First-principles data

Task: estimate the HSE06 hybrid DFT result for a Ru atom occupying a Sc lattice site in ScAl$_7$N$_8$ (Cm) (ordered alloy).
Answer: shortest Ru–N separation, defect charge 0 1.99 angstrom, off-center displacement of Ru (charge state 0) 0.17 angstrom, shortest Ru–N separation, defect charge -1 2.06 angstrom, off-center displacement of Ru (charge state -1) 0.24 angstrom, shortest Ru–N separation, defect charge -2 2.13 angstrom and off-center displacement of Ru (charge state -2) 0.34 angstrom

Task: estimate the DD-RSH-CAM result for a Ru atom occupying a Ga lattice site in gallium mononitride.
Answer: shortest Ru–N separation, defect charge +3 1.85 angstrom, off-center displacement of Ru (charge state +3) 0.04 angstrom, shortest Ru–N separation, defect charge +2 1.87 angstrom, off-center displacement of Ru (charge state +2) 0.07 angstrom, shortest Ru–N separation, defect charge +1 1.92 angstrom and off-center displacement of Ru (charge state +1) 0.07 angstrom

Q: What does DD-RSH-CAM give for Ru on In's site in InAl7N8 (Cm) (an ordered alloy)?
A: The shortest Ru–N separation, defect charge +3 is 1.84 angstrom, the off-center displacement of Ru (charge state +3) is 0.04 angstrom, the shortest Ru–N separation, defect charge +2 is 1.86 angstrom, the off-center displacement of Ru (charge state +2) is 0.08 angstrom, the shortest Ru–N separation, defect charge +1 is 1.92 angstrom and the off-center displacement of Ru (charge state +1) is 0.08 angstrom.

Q: What does HSE06 hybrid DFT give for a Ru atom occupying a Ta lattice site in tritantalum pentanitride (Cmcm) (8f site, 6-fold N coordination, ⟨d⟩ = 2.09 Å)?
A: The shortest Ru–N separation, defect charge +3 is 1.94 angstrom, the off-center displacement of Ru (charge state +3) is 0.13 angstrom, the shortest Ru–N separation, defect charge 0 is 1.92 angstrom, the off-center displacement of Ru (charge state 0) is 0.04 angstrom, the shortest Ru–N separation, defect charge -1 is 1.99 angstrom and the off-center displacement of Ru (charge state -1) is 0.07 angstrom.